Computed values

formula	symmetry	theory	remark	θ_D from the mean sound velocity [K]
GdCo₃Ni₂	#65	MACE-MPA-0 (machine-learned potential)	not the ground state	367.5
HfZrSiGeO₈	#82	MACE-MPA-0 (machine-learned potential)	-	564.8
GeSi₅	#12	MACE-MPA-0 (machine-learned potential)	-	491.9
BaSrHfTiO₆	#47	SevenNet-0+D3(BJ) (machine-learned potential)	-	530.9
In2AlBO6	R32	PBE	-	466.9
CuAu-ordered Ga₂AsP	-	PBEsol	-	377.9
In₂GaAlP₄	#25	GFN1-xTB (tight binding)	-	318.0
Fe₄Co₂NiPd	#51	EAM (force field)	-	324.5
Ga₂SbP	#115	PET-OMat-S (machine-learned potential)	-	309.3
SnSi	#216	WC	-	316.4
HfWN2O2	Pc	PBEsol	-	495.4
BaSrZrTiO₆	#216	SevenNet-l3i5 (machine-learned potential)	-	526.0
SnSi2Ge3	I-4m2	PBEsol	-	363.3
Zn₄TeSeO₂	#111	PBE	-	265.9
GaVC₂	#186	PBEsol	-	492.2
Cd₃WN₄	#31	PET-OMat-S (machine-learned potential)	-	294.0